Simulation summary

Interstitial Au in wurtzite GaN (P63mc) (net spin 0 μB at charge +1 and 1 μB at charge 0, in a metastable form at charge +1) was studied in HSE06, where its mass-weighted structural difference ΔQ = (Σ mi ΔR_i²)^½ between charge states +1 and 0 equals 5.67 amu^½ Å and its largest atom displacement on changing charge state, +1/0 equals 0.62 Å.